Computed values

When HfBr4 on hydroxylated α-cristobalite SiO2(101) with 4.9 Q3 silanols per nm² (not dissociated, surface concentration 0.61E14 cm-2) is calculated with ωB97M-V//r2SCAN+rVV10 (remark: the same calculation in r2SCAN+rVV10 missed its lab check), the binding energy to the surface (negative if bound) is -1.20 eV.